Calculated properties

| Formula | Symmetry | Case | Method | Result |
|---|---|---|---|---|
| La₂Hf₂O₇ pyrochlore | - | at T = 300 K | r²SCAN | cubic forces at classical thermal displacements percent of harmonic 14; four phonon percent of heat carrying phonons scattering 15; tunnelling percent of conductivity 20 |
| GeSi₂S₆ | C2/c, monoclinic | at T = 600 K | r²SCAN | lattice thermal conductivity 1.5 W/(m K); isotopically pure lattice thermal conductivity 1.5 W/(m K); lattice thermal conductivity in 100 nm grains 1.2 W/(m K); lattice thermal diffusivity 0.87 mm²/s; isochoric heat capacity 1.72 MJ/(m³ K); heat capacity weighted anharmonic linewidth percent of frequency 3.7 |